According to SOGGA11, CO2 [Cmce] (external pressure of 1 GPa) has a hole effective mass (harmonic mean over directions) of 2.966 m₀.
At the rVV10 level, C12H4Br4O2 [P21/c] (external pressure of 4 GPa) (remark: without LO-TO splitting) shows a highest phonon wavenumber at q = 0 (without LO–TO splitting) of 3149 cm-1.
At the r2SCAN0 level, HfO2 [P42/nmc] shows a calculated band-gap energy of 7.49 eV. In experiments on HfO2 (phase not stated), the band gap is 5.8 eV (approximate value).
At the mBJ level, wurtz-stannite MgCu2SiS4 shows a calculated band-gap energy of 2.46 eV. When it is measured, the band gap is 3.2 eV (orthorhombic).
According to GGA-PBEsol, TiIr2 [I41/amd] (on the lattice of TiCo2) has a mean nearest-neighbour distance of 2.487 angstrom and a mean distance d_avg of the 12 nearest atoms from the Ir site of 2.528 angstrom.
According to r2SCAN meta-GGA, Zr5MnSb3 [P63/mcm] (spin polarization neglected) has a D(E) averaged from about 0.4 eV below to about 0.4 eV above E_F of 0.731 states/eV per atom and a total energy relative to the ferromagnetically initialized calculation of 538.7 meV per Mn atom.
At the r2SCAN meta-GGA level, Cu2SiS2Te [Imm2] shows a compression modulus of 75 GPa.
According to SevenNet-l3i5+D3(BJ) (machine-learned potential), In4AlPAs4 [Cm] (-1% isotropic strain within the (001) plane) has an average volume per atom of 26.4 Å^3/atom.